{"formula": "zinc-blende AlP", "sg": "F-43m", "case": "+3% biaxial strain in the (111) plane", "xc": "vdW-DF2", "strain energy [meV per atom]": 20.11, "average in-plane stress (σxx + σyy)/2 (tensile > 0) [GPa]": 4.644}
{"formula": "hexagonal HfB2", "case": "-1.6% axial strain in the [0001] direction", "xc": "optB88-vdW", "softest optical mode frequency at q = 0 (negative if unstable) [cm⁻¹]": 443.1}
{"formula": "Pt2Pd2GeSi3", "sg": "Pm", "case": "under biaxial strain of -0.8% in the (001) plane", "xc": "PET-MAD-S 1.6 (machine-learned potential)", "strain energy [meV per atom]": 1.503, "average in-plane stress (σxx + σyy)/2 (tensile > 0) [GPa]": -1.981}
{"formula": "Ge2S3Te", "sg": "P3m1", "xc": "optB88-vdW", "enthalpy of formation [eV atom⁻¹]": -0.26}